## bixbyite In2O3 [Ia-3], Ag on In's site, on the In site with 6 O neighbours at a mean 2.19 Å, net spin 0 μB at charge 0 and 1 μB at charge -1
HISS results
remark: the host also self-traps holes; such values missed their lab check
emission width at 0 K (hole capture at charge -1): 0.50 eV

## alpha-Al2O3, Zr–Y complex (ZrAl–YAl), charge -1, spin 1, about C1 symmetry, nucleus: Zr with 6 O at 2.09 to 2.22 Å, part of the defect and with the most spin
hybrid DFT (HSE06) results
remark: hardly checked against measurements for such a metal; much of the isotropic part may be the PAW potential's error; the isotropic part is numerically unsure by about 3 MHz; the orbital term is left out, and may be large; the isotropic part lacks core polarization
isotropic ⁹¹Zr hyperfine coupling a: 63.4 MHz

## Si2N2O [Cmc21], Co on Si's site, charge 0, spin 5/2, about C1 symmetry, nucleus: Si with 1 O at 1.62 Å and 3 N at 1.71 to 1.73 Å, 3.06 Å from the atom with the most spin
hybrid DFT (HSE06) results
net spin on the atom (in its Voronoi cell): 0.016 electrons
net s spin on the atom (in its PAW sphere): 0.001 electrons
net p spin on the atom (in its PAW sphere): 0.003 electrons
net d spin on the atom (in its PAW sphere): 0.007 electrons

## bare, unpassivated (111) Cu2O, C atom (in C8H21N2Si; bonded to 3 H and C; one of 5 alike) of reacted SiH2(NHtBu)2 (split into C8H21N2Si (on Cu and O) and OH (with O from the slab, with no bond to the surface)), coverage 0.81 per nm²
r2SCAN+rVV10 results
remark: another termination may be more stable; the surface is metastable, as it has a lower form; includes a rearrangement of the slab; other products may be lower
shortest bond length C-H: 1.09 Å
longest bond length C-H: 1.10 Å
bond length C-C: 1.52 Å
height above the adsorbate-free surface's top heavy atom: 1.7 Å

## ScF3(100) (6-fold coordinated site), reaction Sc* + 3 F* + HBr(g) → Sc vacancy + ScF2Br(g) + HF(g) at a top Sc atom (originally bonded to 6 F), 1.62 nm² cell
r2SCAN+rVV10 results
remark: this method missed its lab check on which materials etch; includes a rearrangement of the surface; the vacancy's form may be peculiar to r2SCAN+rVV10
overall reaction energy per atom removed: 4.63 eV

## TaH3Cl2 + SiH4 → TaH4Cl + SiH3Cl ligand-exchange transition state in the gas phase, singlet path
ωB97X-D3(BJ) results
Ta-Cl distance (breaking bond): 2.53 Å
Ta-Cl Mayer bond order (breaking bond): 0.54
Si-H distance (breaking bond): 1.63 Å
Si-H Mayer bond order (breaking bond): 0.53
Ta-H distance (forming bond): 1.88 Å
Ta-H Mayer bond order (forming bond): 0.40

## gas-phase dissociation Ti(NMe2)3(SMe) → Ti(NMe2)3 + SMe
PBE0-D3(BJ)//ωB97X-D3(BJ) results
remark: not checked against measurements
bond dissociation energy at 0 K: 3.32 eV

## aqueous silicon–silicon bond oxidation in the SiF3–SiH2SiH3 cluster model of Si with peracetic acid as the oxidizer, 3 further explicit waters, etchant at 1 mol/L, multistep oxidation
PBE0-D3(BJ)/SMD//B3LYP-D4 results
remark: this method missed its lab check
Gibbs energy barrier at 25 °C (largest rise from the reactants or any minimum reached first): 34.7 kJ/mol
log10 of the Eyring rate per bond in s⁻¹ (25 °C, 1 mol/L of etchant): 6.7

## N_O point defect close to the interface of amorphous HfO2 on amorphous In3GaZn2O8, 6.4 Å into the amorphous In3GaZn2O8 from interface 1
hybrid DFT (HSE06) results
remark: one site in one model; includes a wider rearrangement of the stack; its depth differs with its charge; this method missed its lab check
transition level above valence band of amorphous In3GaZn2O8 (+5/+4): 1.07 eV

## gaseous In(OH)3, name: trihydroxoindium
G0W0@ωB97X-D3(BJ)//ωB97X-D3(BJ) results
remark: not checked against measurements
binding energy of occupied level 2 (counted from the highest, with levels of like energy grouped): 11.8 eV
binding energy of occupied level 3 (counted from the highest, with levels of like energy grouped): 12.1 eV
binding energy of occupied level 4 (counted from the highest, with levels of like energy grouped): 13.2 eV
binding energy of occupied level 5 (counted from the highest, with levels of like energy grouped): 15.9 eV
binding energy of occupied level 6 (counted from the highest, with levels of like energy grouped): 16.8 eV
binding energy of occupied level 7 (counted from the highest, with levels of like energy grouped): 25.1 eV

## first transition state of Ti-O bond breaking in the wet etching of TiO2 by aqueous HF2⁻ (cluster model Ti(OH)F2-OTi(OH)3), 3 further explicit waters, etchant at 1 mol/L, a path on which the metal first binds the new group; at this point: Ti-F forms and H transfer
ωB97M-V/SMD//B3LYP-D4 results
Ti-O Wiberg bond order (bond to the leaving group): 1.13
intrinsic atomic orbital charge on the central Ti: 1.54 e
intrinsic atomic orbital charge on the leaving O: -0.75 e
Ti-F Wiberg bond order (forming bond): 0.05

## aqueous reaction Zn(OH)(H2O)2-OZn(OH)(H2O)2 + HCl (Zn-O scission, cluster model of In, Ga, Zn or Sn oxide, e.g. IGZO, ITO), 3 further explicit waters, etchant at 1 mol/L, its parts already together, a path on which the metal first binds the new group
LC-ωPBE-D3(BJ)/SMD//B3LYP-D4 results
remark: this method missed its lab check; the change with temperature is unreliable; the metal has fewer neighbors than in many solids, so may react far more easily than its film; the metal may hold too few waters; ωB97M-V's barriers on metals are below measured ones; forms with a further bridge, which can be much lower, were left out
log10 of the Eyring rate per bond in s⁻¹ (80 °C, 1 mol/L of preassociated etchant): 6.3

## the reaction AlClI* → AlI* + Cl* on Al/Cu-terminated η2-CuAl(001) (axes b < c < a)
RPBE//rev-vdW-DF2 results
remark: this method puts whole depositions too far uphill
reaction energy (each species adsorbed separately): -0.13 eV

## Ni atom dissolved interstitially in amorphous Y2Si2O7, charge +3, Fermi level at mid-gap, mean over cells' lowest sites
PBEsol on r2SCAN geometries results
remark: not checked against measurements; a learned potential made the glass
solution energy (against bulk Ni): 4.06 eV
solution energy (against a free Ni atom): -1.40 eV

## cubic ZnSe [No. 216], in shear on (111) along [1-10], other stresses relaxed
RPBE results
true shear stress (at 42% shear strain): 4.58 GPa
true shear stress (at 45.5% shear strain): 4.21 GPa

## wurtzite GaN [No. 186], Cd on the Ga site (CdGa), charge 0, spin 1/2, about Cs symmetry, nucleus: Cd with 4 N at 2.14 to 2.26 Å, part of the defect, 2.26 Å from the atom with the most spin
DD-PBE0 on HSE06 geometries results
remark: the isotropic part lacks core polarization
isotropic ¹¹¹Cd hyperfine coupling a: 362 MHz
axial ¹¹¹Cd hyperfine coupling b (A∥ = a + 2b): -43.2 MHz

## AlN(0001) with 75 % F coverage relative to top-layer Al, reaction Al(OCH3)2* + F* + CH3OH(g) → Al(OCH3)3* + HF(g) at a top Al atom (originally bonded to 3 N and 3 F), 1.33 nm² cell
ωB97M-V//r2SCAN+rVV10 results
remark: not checked against measurements; a state may be metastable; the polar slab has an unscreened field
reaction energy of the ligand's uptake: 0.03 eV

## non-crystalline La2Si2O7, one N2 molecule
rev-vdW-DF2 on r2SCAN+rVV10 geometries results
remark: not checked against measurements; a learned potential made the glass; in some cells a lower site may be missing
solution energy at the lowest site (from the free gas, negative if bound, median over 5 cells): 0.32 eV

## 4H-SiC, H–vacancy complex (H_{i}–V_{Si}), on the hexagonal site of Si, net spin 1 μB at charge 0 and 2 μB at charge -1
DD-r2SCAN results
remark: may be a broken-symmetry spin state; the spin is unsure
transition level above valence band (0/-1): 1.68 eV
transition level below conduction band (0/-1): 1.82 eV

## one Ca atom on free-standing monolayer 1H-TaS2 with O in place of one S of the upper face
RPBE on rev-vdW-DF2 geometries results
remark: the same calculation in r2SCAN+rVV10 missed its lab check
binding energy (at its deepest site, against the free atom, positive if bound): 4.66 eV
energy relative to the free atom (at the transition state for passing through): 0.52 eV
energy relative to an adatom on the pristine sheet (at its deepest site): -0.48 eV
energy relative to an adatom on the pristine sheet (at the transition state for passing through): 4.70 eV

## amorphous In-Zn oxide (In:Zn = 1:1), In atom (bonded to 4 O; 3.00 Å from the defect) at an O vacancy holding two H (charge +2; as one H on metal and a hydroxyl; the missing O was bonded to 2 In and 2 Zn; nearest metals Zn at 1.9 Å, In at 2.1 Å, Zn at 2.6 Å, In at 3.0 Å and In at 3.6 Å)
LAK on r2SCAN geometries results
remark: such values missed their lab check, which had only other elements; a learned potential made the glass
quadrupole coupling C_Q of ¹¹⁵In: -324 MHz

## gaseous ScCl2(NEt2), name: dichloro(diethylamido)scandium
binary-encounter-Bethe (BEB) theory on Hartree-Fock orbitals with an ωB97M-V threshold results
remark: not checked against measurements
total electron-impact ionization cross section at 10 eV: 0.292 Å²
total electron-impact ionization cross section at 12 eV: 0.648 Å²
total electron-impact ionization cross section at 15 eV: 2.87 Å²
total electron-impact ionization cross section at 20 eV: 7.71 Å²
total electron-impact ionization cross section at 30 eV: 14.7 Å²
total electron-impact ionization cross section at 50 eV: 20.5 Å²

## gaseous Rh(dmae), name: (2-dimethylaminoethoxo)rhodium
binary-encounter-Bethe (BEB) theory on Hartree-Fock orbitals with an ωB97M-V threshold results
remark: not checked against measurements; a ground state's spin is unsure; spin-contaminated
total electron-impact ionization cross section at 8 eV: 0.482 Å²
total electron-impact ionization cross section at 10 eV: 1.24 Å²
total electron-impact ionization cross section at 12 eV: 2.38 Å²
total electron-impact ionization cross section at 15 eV: 4.43 Å²
total electron-impact ionization cross section at 20 eV: 8.61 Å²

## reactant complex of the gas-phase protolysis Rh(EtCp)(cod) + HCOOH → Rh(HCOO)(cod) + EtCpH, singlet; EtCpH: 1-ethylcyclopentadiene, cod: 1,5-cyclooctadiene
ωB97X-D3(BJ) results
entropy at 298 K and 1 bar relative to the separated reactants: -165.1 J/(mol K)
total Hirshfeld charge on the first reactant's atoms: 0.04 e